monoclinic VPdTe4 (space group No. 8), two-dimensional crystal, 2 layers
functional: PBEsol
N(E) within ~0.2 eV of EF: 0.827 states/eV per atom
highest spin magnetic moment among all atomic sites: 0.000 μB

Fe3As (space group P63/mmc), (10-10) surface, 13.0 Å film
functional: mBEEF
N(E) within ~0.2 eV of EF: 0.493 states/eV per atom
spin polarization P close to the Fermi level: -14.48 %
highest spin magnetic moment among all atomic sites: 2.748 μB